Computed values

BMg3N3 [P6_3/mmc, No. 194], -0.5% (11-20) biaxial strain
functional: HSE06
calculated lowest direct band-gap energy E_dir: 2.539 eV
strain energy: 0.283 meV/atom
avg. in-plane stress (+ = tension): -1.027 GPa

MgZn2S2Te [P3m1]
functional: HSE06
calculated lowest direct band-gap energy E_dir: 1.497 eV

B3InN4 [Cm, No. 8]
functional: evGW@r2SCAN
calculated lowest direct band-gap energy E_dir: 1.912 eV

Au4BrClRb6 [I4/mmm, No. 139], at the lattice parameters of Cs6Au4BrCl
functional: HSE06
calculated lowest direct band-gap energy E_dir: 1.580 eV

GaSb3Se4Te2 [R3m], +1.6% biaxial strain in the (0001) plane
functional: BEEF-vdW
calculated lowest direct band-gap energy E_dir: 0.398 eV

CdHg2STe2 [P3m1, No. 156], at the lattice parameters of MgHg2STe2
functional: r2SCAN0
calculated lowest direct band-gap energy E_dir: 1.025 eV

Cl6GeK2 [I4/m, No. 87]
functional: HISS+SOC
calculated lowest direct band-gap energy E_dir: 3.929 eV

AlGaIn3N5 [R3m, No. 160], biaxially strained by +3% in the (10-10) plane, cell otherwise fixed
functional: evGW0@r2SCAN
calculated lowest direct band-gap energy E_dir: 0.586 eV

CsK4CuO2Se [P4/mmm], +1.5% uniaxial strain along [001], other dimensions held
functional: HISS
calculated lowest direct band-gap energy E_dir: 3.087 eV

BiLaPt [F-43m, No. 216], at the lattice parameters of ScPtBi
functional: WC
calculated lowest direct band-gap energy E_dir: 0.356 eV

InO4V [F-43m, No. 216], at the lattice parameters of InTaO4
functional: HSE06
calculated lowest direct band-gap energy E_dir: 4.544 eV

MgAs2 [I4122], +3.6% shear strain between [110] and [001]
functional: rSCAN
calculated lowest direct band-gap energy E_dir: 1.127 eV

ordered In0.75Ga0.25S [Cmcm, No. 63]
functional: HSE06
calculated lowest direct band-gap energy E_dir: 1.678 eV

BiS2Tl [R3m, No. 160]
functional: HISS
calculated lowest direct band-gap energy E_dir: 1.393 eV
measured: BiS2Tl (R-3m): band gap = 0.4 eV

As2GaN3 [P3m1]
functional: HISS
remark: doubtful: it relaxed to a cell whose proportions differ from the given one's by over 8%
calculated lowest direct band-gap energy E_dir: 1.845 eV

GaAlN2 [R-3m], +2.25% uniaxial strain along [0001]
functional: B1WC
calculated lowest direct band-gap energy E_dir: 3.617 eV

S2Se4Zr3 [R3, No. 146], at p = 1.5 GPa
functional: LDA
calculated lowest direct band-gap energy E_dir: 0.976 eV

CsKMg4Rb2Sb4 [I4mm, No. 107]
functional: RS-DDH
calculated lowest direct band-gap energy E_dir: 1.898 eV

AgH4MoNSe4 [I-4]
functional: B1WC
calculated lowest direct band-gap energy E_dir: 2.095 eV

Ba3HfO9TiZr [P3m1, No. 156], -1% (0001) biaxial strain
functional: PBEsol
calculated lowest direct band-gap energy E_dir: 2.733 eV

AgCuGeHgSe4 [I-4, No. 82]
functional: r2SCAN0
calculated lowest direct band-gap energy E_dir: 1.176 eV

BeSeTe3Zn3 [Pmm2, No. 25]
functional: B1WC
calculated lowest direct band-gap energy E_dir: 2.248 eV

CsRbS [P4_2/mmc, No. 131]
functional: AM05
calculated lowest direct band-gap energy E_dir: 2.120 eV

Al5As3InSb3 [P3m1, No. 156]
functional: HSE06
calculated lowest direct band-gap energy E_dir: 1.044 eV

Cd4S7SeZn4 [P3m1, No. 156]
functional: HSE06
calculated lowest direct band-gap energy E_dir: 1.752 eV

ordered In0.2Al0.8Sb [I-4, No. 82]
functional: LDA
calculated lowest direct band-gap energy E_dir: 1.157 eV

CdHgMg2S2Se2 [Pmm2, No. 25], biaxially strained by +3% in the (010) plane, cell otherwise fixed
functional: DD-r2SCANH+SOC
calculated lowest direct band-gap energy E_dir: 2.378 eV

AlPSi [P3m1, No. 156], -4.5% (0001) biaxial strain
functional: B3LYP
calculated lowest direct band-gap energy E_dir: 3.414 eV

Ga3AlAsSb3 [Pmm2]
functional: SCAN0
calculated lowest direct band-gap energy E_dir: 1.621 eV

CSi [Pnnm, No. 58]
functional: r2SCAN50
calculated lowest direct band-gap energy E_dir: 5.329 eV
measured: CSi (3C, F-43m): smallest direct gap = 6.0 eV (298 K)

Mg2O4Si [Fd-3m, No. 227], -3.6% (001) biaxial strain
functional: PBE0-1/3
calculated lowest direct band-gap energy E_dir: 9.067 eV
measured: unstrained Mg2O4Si (forsterite, Pnma): band gap = 7.8 eV

AuClCs2 [Cmcm, No. 63]
functional: DD-r2SCANH
calculated lowest direct band-gap energy E_dir: 1.860 eV